Calculated properties

1. Y₂Nb₂C₃ (space group P-1), neutral Vac_C defect (next to 3 Nb and 3 Y), periodic cell with 35 atoms: HISS density of states within about 0.4 eV of the Fermi energy 0.335 states/eV per atom
2. V3Co (space group Pm-3n), As substituting for Co, 1 in 8: HSE06 (remark: doubtful: the average over energy may be far from the value at the Fermi level itself, and can even change the other way) density of states within about 0.4 eV of the Fermi energy 0.574 states/eV per atom